Calculated properties

Ta3V2B6 (Cmmm) was studied in r2SCAN, where its average volume of tantalum atoms by Bader partitioning equals 12.1 Å3, its average volume of vanadium atoms by Bader partitioning equals 9.3 Å3 and its average volume of boron atoms by Bader partitioning equals 9.0 Å3.
orthorhombic Ti6PtGa5 (Immm) was studied in r2SCAN, where its average volume of titanium atoms by Bader partitioning equals 11.5 Å3, its average volume of platinum atoms by Bader partitioning equals 23.9 Å3 and its average volume of gallium atoms by Bader partitioning equals 18.6 Å3.
Within r2SCAN, orthorhombic ZrFeP (Pnma) is found to have an average volume of zirconium atoms by Bader partitioning of 13.4 Å3, an average volume of iron atoms by Bader partitioning of 12.2 Å3 and an average volume of phosphorus atoms by Bader partitioning of 18.0 Å3.
CaLaIn2 (I4/mmm) was studied in r2SCAN, where its average volume of calcium atoms by Bader partitioning equals 16.2 Å3, its average volume of lanthanum atoms by Bader partitioning equals 26.7 Å3 and its average volume of indium atoms by Bader partitioning equals 37.7 Å3.